AgSnSe2 (space group R-3m)
functional: HSE
bulk modulus in HSE06: 64 GPa
shear modulus in HSE06: 27 GPa
Young's modulus in HSE06: 71 GPa

Bi3Al5O12 (space group Ia-3d)
functional: HSE
bulk modulus in HSE06: 172 GPa
shear modulus in HSE06: 86 GPa
Young's modulus in HSE06: 221 GPa